Ir8Ni3 (space group C2/m) (at 7.5 GPa) was studied in DFT-r2SCAN, where its density of states within about 0.4 eV of the Fermi level equals 1.114 states/eV per atom.
Within DFT-PBEsol, LaZnPS (space group R-3m) is found to have a lattice constant a of 4.316 Å, a lattice constant c of 33.15 Å, a density of 4.980 g/cm³ and a mean distance to the nearest neighbour of 2.574 Å.
Within SevenNet-0 (machine-learned potential), MgMn2SeTe2 (space group No. 71) (remark: not the ground state; without LO-TO splitting) is found to have a highest zone-center phonon frequency of 197 cm⁻¹.
In3Al2B2N7 (space group No. 107) (at 3 GPa) was studied in DFT-r2SCAN, where its density of states within about 0.4 eV of the Fermi level equals 0.115 states/eV per atom.
Within PBEsol+DMFT, LaCu2O4 (space group No. 88) is found to have a largest lasting moment of a d shell in the paramagnet of 0.306 μB, a largest instantaneous moment of a d shell of 0.863 μB and a mass enhancement of the quasiparticles of 2.106.
Within MACE-MPA-0 (machine-learned potential), Eu2Au4GaGe3 (space group No. 115) is found to have a lowest optical phonon at the zone centre (negative if imaginary) of 28.68 cm⁻¹.
Within HSE12s, Ag3VS3Te (space group R3m) is found to have a calculated smallest direct gap of 1.993 eV.
Within M06-HF, In6P3AsSb2 (space group No. 156) (-1% uniaxial strain along [0001]) is found to have a calculated smallest direct gap of 4.278 eV.
Within PBEsol+DMFT, MgMnSi (space group P4/nmm) is found to have a largest lasting moment of a d shell in the paramagnet of 1.761 μB and a largest instantaneous moment of a d shell of 2.486 μB.
Within DFT-PBEsol, Cs2UO2Cl4 (space group C2/m) (+1.5% biaxial strain in the (010) plane) is found to have a lowest optical phonon at the zone centre (negative if imaginary) of 28.10 cm⁻¹, a mean electronic relative permittivity of 2.948 and a long-wavelength refractive index (mean over directions) of 1.717. In experiments on unstrained Cs2UO2Cl4 (C2/m), the refractive index is 1.695 (at 589 nm, greatest principal value).
W3S2Se2Te2 (space group P3m1) was studied in r²SCAN+rVV10, where its calculated smallest direct gap equals 1.628 eV.
Within DFT-HSE06, NpOs2Si2 (space group No. 139) is found to have a volume of 17 Å³ per atom.
Within DFT-r2SCAN, MgNb2O5 (space group No. 63) is found to have a volume of 12 Å³ per atom.
MoPt2Se3Te3 (space group No. 156) was studied in r²SCAN+rVV10, where its lattice constant a equals 3.746 Å, its lattice constant c equals 17.55 Å, its density equals 8.608 g/cm³ and its mean distance to the nearest neighbour equals 2.618 Å.
Within MGGAC, AsS2 (space group C2/m) is found to have a mean electron effective mass of 0.58 electron masses.
Within DFT-r2SCAN, Ag4CuIn (space group No. 216) is found to have a lowest optical phonon at the zone centre (negative if imaginary) of -59.64 cm⁻¹.
Within rVV10, C6H6Cl2N2O (space group No. 2) (remark: without LO-TO splitting) is found to have a highest zone-center phonon frequency of 3447 cm⁻¹.
CoNi (space group No. 12) was studied in DFT-r2SCAN, where its net magnetic moment equals 1.3 μB per atom. Measurements on Co0.5Ni0.5 (alloy, Fm-3m) find a saturation moment per atom of 1.14 μB.
BaPdRhGe2 (space group No. 22) (F222 order) was studied in MACE-MPA-0 (machine-learned potential), where its bulk modulus equals 60 GPa.
MgSn2Sb2 (space group R-3m) (on the lattice of MgSn2As2) was studied in LDA (VWN), where its density of states within about 0.2 eV of the Fermi level equals 0.285 states/eV per atom.
BaLuAgS3 (space group No. 63) was studied in DFT-r2SCAN, where its calculated smallest direct gap equals 2.188 eV.
Within PET-OMat-S (machine-learned potential), Ga2Al5As7 (space group No. 160) is found to have a volume of 24 Å³ per atom.
Within DFT-r2SCAN, Ga6AlN2As5 (space group No. 8) is found to have a density of 5.321 g/cm³, a mean distance to the nearest neighbour of 2.220 Å, a lattice constant a of 12.42 Å, a lattice constant b of 3.801 Å, a lattice constant c of 11.25 Å and a β of the conventional cell of 94.95 °.
Within TASK, MgZn5Se2Te4 (space group No. 156) (+2.4% biaxial strain in the (0001) plane, other dimensions held) is found to have a calculated smallest direct gap of 2.057 eV.